Computed values

crystal	space group	system	functional	remark	result
monoclinic Na2CN2 (20-1)	C2/m, no. 12	-	r2SCAN	-	γ_surf 0.37 J m-2
tetragonal Hg4SiO4	I-4, no. 82	-	the learned potential PET-MAD, at its own relaxed structure and not DFT's	-	V0 (MLIP-relaxed structure) 19.22 A^3/atom; ML-potential energy of formation for structures optimised with the same potential -1.165 eV atom⁻¹; MLIP energy above competing phases (MLIP-relaxed structures) 53 meV/atom
trigonal GaMoSbSe5	P3, no. 143	-	r²SCAN+rVV10	-	average volume per atom 24.4 A^3/atom
orthorhombic CaFeMoO4	Pmc2_1, no. 26	-	r²SCAN+U	-	average volume per atom 11.3 A^3/atom
orthorhombic MoPO4	Pnma, no. 62	-	HSE06	-	theoretical lowest direct bandgap 3.03 eV
triclinic LaTi3O6	P-1, no. 2	-	r²SCAN+U	-	formation energy -3.32 eV atom⁻¹
triclinic CoGaNbO6	P-1, no. 2	-	r²SCAN+U	the magnetic order is undecided	largest local moment 0.46 Bohr magnetons; magnetisation μ0M 0.13 T; E(lowest non-FM order) − E(FM) 0.0 meV per magnetic atom
Hg3P2I2	R-3m	-	r²SCAN+rVV10	-	average volume per atom 30.0 A^3/atom
monoclinic SrZnNiO3	P2_1/m, no. 11	-	r²SCAN+U	-	largest local moment 1.61 Bohr magnetons; magnetisation μ0M 0.00 T; E(lowest non-FM order) − E(FM) -10 meV per magnetic atom
C15 LaNi2	Fd-3m	(100) surface, no spin	r2SCAN	-	work function 2.83 eV
orthorhombic TaCrC	Pmmn, no. 59	-	r2SCAN	-	volumetric mass density 11.00 g/cm3; energy above the convex hull of competing phases 125 meV/atom; cohesive energy (E_coh) 6.69 eV atom⁻¹; DOS at EF 0.33 per eV per atom
Ta3Ir3Bi2	R3m	-	r²SCAN+rVV10	-	net magnetization 0.00 Bohr magnetons per atom